Calculated properties

- Al$_2$Ga$_3$P$_2$As$_3$ [Cm, no. 8], Pb$_{Al}$ (site 2 of 2), 1 of 6 replaced: mBEEF calculated width of the largest electronic gap close to E$_F$ 1.183 eV, calculated HOMO-LUMO gap 0.000 eV
- Pd$_{25}$Ta$_9$Si$_2$ [Cm, no. 8], dopants close together: r2SCAN meta-GGA shortest Si···Si pair distance d$_{min}$ 3.233 angstrom
- Sn$_8$InCuAu$_6$ [P$\bar{3}$m1, no. 164], Au$_{i}^{0}$, relative to the pure elements, supercell of 48 atoms: DFT (PBEsol) ΔE$_f$ -0.6 eV
- CaPdNiP2, (100) film, about 8 Å thick, with La for the outermost Ca: WC electronic DOS in a window of about ±0.2 eV centered on the Fermi energy 0.381 states/eV per atom
- Sr2Mg5Si3 [P4mm], neutral Si vacancy (site 2 of 3), 30-atom cell, from the pure elements: DFT (PBEsol) ΔE$_f$ 1.3 eV
- TiHf$_3$O$_8$ [P$\bar{4}$3m, no. 215], P$_{O}$ (3-fold site), 1 of 16 replaced: DD-RSH-CAM calculated width of the largest electronic gap close to E$_F$ 2.406 eV, calculated HOMO-LUMO gap 2.406 eV, total spin magnetic moment of the cell 1 μ_B, largest on-site spin moment 0.309 μ_B
- CaCs$_2$F$_4$(0 0 1) [I4/mmm, no. 139], 22.1 Å slab: HSE06 hybrid DFT EA 0.4 eV
- PdHf$_4$ [I4/mmm, no. 139]: MACE-MPA-0 (machine-learned potential) (remark: without LO-TO splitting) maximum zone-center phonon frequency (no LO-TO splitting) 143 1/cm
- AlCoRu [F$\bar{4}$3m, no. 216], Al$_{Ru}^{0}$, 24 atoms per supercell: DFT (PBEsol) electronic DOS in a window of about ±0.4 eV centered on the Fermi energy 0.982 states/eV per atom, spin polarisation near the Fermi level -3.24 %, total spin magnetic moment of the cell 15.41 μ_B, largest on-site spin moment 1.602 μ_B
- Pb2Sn3HgS6 [P1], neutral Hg-on-Pb antisite (site 2 of 2), 36-atom cell: HSE06 hybrid DFT calculated width of the largest electronic gap close to E$_F$ 0.749 eV, calculated HOMO-LUMO gap 0.749 eV
- Zr5Pb3Te [P63/mcm], neutral Zr vacancy (8-fold site), 36-atom cell, from the pure elements: rev-vdW-DF2 (remark: doubtful: it includes the strain energy of another functional's geometry) ΔE$_f$ 2.2 eV
- Ti$_3$Zr$_3$Ge$_2$Si(10$\bar{1}$0) [P$\bar{6}$2m, no. 189], 12.1 Å slab: HSE06 hybrid DFT work function 3.5 eV
- Hf2TaSi2, (100) film, about 14 Å thick (on the ordered crystal's own axes): HSE06 hybrid DFT electronic DOS in a window of about ±0.2 eV centered on the Fermi energy 0.492 states/eV per atom
- Al$_2$Ga$_3$P$_4$Sb(0 1 0) [Cm, no. 8], 7.9 Å slab: DFT (PBEsol) (remark: doubtful: the cell isn't fully relaxed) surface formation energy 0.8 J/m^2
- Ga$_3$In, slab model of the (100) surface, approximately 8 Å in thickness, {110}-oriented in the parent tetragonal frame, palladium in place of the outermost gallium: DFT (PBEsol) work function 3.9 eV
- MnTaB$_4$ [P6/mmm, no. 191], Co$_{Mn}$, 1 of 8 replaced: SOGGA electronic DOS in a window of about ±0.4 eV centered on the Fermi energy 0.308 states/eV per atom, spin polarisation near the Fermi level 1.87 %, total spin magnetic moment of the cell 3.173 μ_B, largest on-site spin moment 2.032 μ_B
- Ta3NbC [C2/m], (110) surface, 9.4 Å film: HSE12s electronic DOS in a window of about ±0.2 eV centered on the Fermi energy 0.700 states/eV per atom
- CdP$_2$ [Pna2$_1$, no. 33], Ni$_{P}$ (site 2 of 2), 1 of 16 replaced: PBEsol+U largest on-site spin moment 0.796 μ_B
- Rb2TeBr4I2 [I4/m]: DFT (PBEsol) V/N 37 Å3/atom
- YRhPO [P4/nmm]: MACE-MPA-0 (machine-learned potential) Voigt–Reuss–Hill shear modulus 39.78 GPa, E$_{Hill}$ 107.0 GPa, single-crystal elastic constant C11 225.2 GPa, single-crystal elastic constant C12 84.45 GPa, single-crystal elastic constant C13 78.48 GPa, single-crystal elastic constant C33 133.6 GPa
- scheelite-type VScO$_4$, v$_{V}^{0}$, 24 atoms per supercell: r2SCAN meta-GGA total spin magnetic moment of the cell 5 μ_B, largest on-site spin moment 0.989 μ_B
- AsOF [P21]: HSE06+D3(BJ) calculated width of the largest electronic gap close to E$_F$ 5.391 eV, calculated HOMO-LUMO gap 5.391 eV
- Zn$_2$IrTa(1 0 0) [I$\bar{4}$m2, no. 119], 4.2 Å slab: r²SCAN+D3(BJ)+SOC surface formation energy 2.3 J/m^2
- chalcopyrite CdSiP$_2$: HSE06 hybrid DFT calculated lowest direct band-gap energy E$_{dir}$ 2.015 eV [expt.: smallest direct gap = 2.75 eV (chalcopyrite, 300 K, A, B, C transitions unresolved, electroreflectance)]
- PdV$_7$ [I4/mmm, no. 139], Au$_{Pd}$, 1 of 4 replaced: r2SCAN meta-GGA a-axis length 4.228 angstrom, unit cell dimension c 12.02 angstrom, average nearest-neighbor distance at the 8-coordinate dopant site 2.656 angstrom, relative change in volume per atom 0.558 %
- Ru$_{17}$Zr [P$\bar{6}$m2, no. 187], distant dopant pair: optB88-vdW electronic DOS in a window of about ±0.4 eV centered on the Fermi energy 0.918 states/eV per atom
- TaLaCa$_2$O$_6$ [Pc, no. 7], Ag$_{Ca}$ (4-fold site), 1 of 8 replaced: r2SCAN meta-GGA calculated width of the largest electronic gap close to E$_F$ 3.374 eV, calculated HOMO-LUMO gap 0.788 eV
- CoIr$_2$Sc$_3$ [P$\bar{3}$m1, no. 164], Zr$_{Sc}$ (next to 1 Co and 7 Ir), dopant: Zr, 5.56%: HSE06 hybrid DFT (remark: doubtful: the average over energy may be far from the value at the Fermi level itself, and can even change the other way) spin polarisation near the Fermi level 14.73 %
- MnTe$_2$ [P$\bar{3}$m1, no. 164], free-standing 2D crystal, 2 layers thick: rVV10 energy of cleavage 0.5 J/m^2
- SnY$_2$C(10$\bar{1}$0) [P6$_3$/mmc, no. 194], 6.2 Å slab: r2SCAN meta-GGA average distance from each atom to its closest neighbor 2.546 angstrom, film thickness (nucleus to nucleus) 5.462 angstrom, minimum nearest-neighbour distance 2.350 angstrom
- Ba4In2TeSe7 [P1]: PET-OMAD-S (machine-learned potential) ΔE$_f$ -1.3 eV/atom
- Zr$_2$HfN$_3$ [P$\bar{6}$m2, no. 187], N$_{i}^{0}$, 48 atoms per supercell: DFT (PBEsol) electronic DOS in a window of about ±0.4 eV centered on the Fermi energy 0.246 states/eV per atom